DFT results

At the r2SCAN+rVV10 with HSE06 band edges level, ZrSe3 on BiITe (remark: this method failed a lab check: barrier for holes) shows a hole barrier from the lower sheet into the upper of -0.00289 eV.
At the r2SCAN+rVV10 with HSE06 band edges level, a W0.75Mo0.25Se2/InSe van der Waals heterostructure (remark: this method failed a lab check: barrier for holes) shows a hole barrier from the lower sheet into the upper of -1.09 eV.
At the r2SCAN+rVV10 with HSE06 band edges level, YOBr on GeI2 (remark: this method failed a lab check: barrier for holes) shows a hole barrier from the lower sheet into the upper of 1.79 eV.
According to r2SCAN+rVV10 with HSE06 band edges, Mg(OH)2 on PtSeTe (remark: this method failed a lab check: barrier for holes) has a hole barrier from the lower sheet into the upper of 0.927 eV.
At the r2SCAN+rVV10 with HSE06 band edges level, a ScOBr/CdI2 van der Waals heterostructure (remark: this method failed a lab check: barrier for holes) shows a hole barrier from the lower sheet into the upper of 1.45 eV.
According to r2SCAN+rVV10 with HSE06 band edges, a MoTeS/MoSeTe van der Waals heterostructure (remark: unreliable, as it has next to no gap; this method failed a lab check: barrier for holes) has a hole barrier from the lower sheet into the upper of 1.08 eV.
According to r2SCAN+rVV10 with HSE06 band edges, a HfS3/PbI2 van der Waals heterostructure (remark: this method failed a lab check: barrier for holes) has a hole barrier from the lower sheet into the upper of -0.227 eV.
At the r2SCAN+rVV10 with HSE06 band edges level, WSi2N4 on MgPSe3 (remark: this method failed a lab check: barrier for holes) shows a hole barrier from the lower sheet into the upper of -0.855 eV.
At the r2SCAN+rVV10 with HSE06 band edges level, Mo0.75W0.25Se2 on ZrSSe (remark: this method failed a lab check: barrier for holes) shows a hole barrier from the lower sheet into the upper of -0.737 eV.
According to r2SCAN+rVV10 with HSE06 band edges, an In2Se3-oct/BiBrTe van der Waals heterostructure (remark: this method failed a lab check: barrier for holes) has a hole barrier from the lower sheet into the upper of 0.820 eV.
According to r2SCAN+rVV10 with HSE06 band edges, MgPSe3 on ZnPS3 (remark: this method failed a lab check: barrier for holes) has a hole barrier from the lower sheet into the upper of -0.186 eV.
According to r2SCAN+rVV10 with HSE06 band edges, a CaFI/WS2 van der Waals heterostructure (remark: this method failed a lab check: barrier for holes) has a hole barrier from the lower sheet into the upper of 1.19 eV.
According to r2SCAN+rVV10 with HSE06 band edges, a ZrNBr/Sb2Te2Se van der Waals heterostructure (remark: this method failed a lab check: barrier for holes) has a hole barrier from the lower sheet into the upper of 1.81 eV.
According to r2SCAN+rVV10 with HSE06 band edges, CH on phosphorene (remark: this method failed a lab check: barrier for holes) has a hole barrier from the lower sheet into the upper of 0.0286 eV.
At the r2SCAN+rVV10 with HSE06 band edges level, a MgAl2Se4/GaSe van der Waals heterostructure (remark: this method failed a lab check: barrier for holes) shows a hole barrier from the lower sheet into the upper of -0.959 eV.
At the r2SCAN+rVV10 with HSE06 band edges level, MgAl2Se4 on In2Se3-tet (remark: this method failed a lab check: barrier for holes) shows a hole barrier from the lower sheet into the upper of -0.120 eV.